First-principles data

According to r²SCAN, CMoTa (C2/m, monoclinic) has a mean interband ε2 from 800 to 2500 nm of 34.
At the r²SCAN level, Ga4O9Sr3 (P-1, triclinic) shows a mean Bader basin volume (Sr) of 18.2 Å³, a mean Bader basin volume (Ga) of 9.0 Å³ and a mean Bader basin volume (O) of 16.8 Å³.